With DFT (r2SCAN), we obtain for CoIrRu16 in C2/m, #12 an average distance d_avg from Ir to the 12 nearest atoms of 2.684 Å and an average distance d_avg from Co to the 12 nearest atoms of 2.650 Å.
Calculations on MnRu3Ir2 in P2/m, #10 with DFT-PBEsol yield an average distance d_avg from Ir to the 12 nearest atoms of 2.667 Å and an average distance d_avg from Ru to the 12 nearest atoms of 2.656 Å.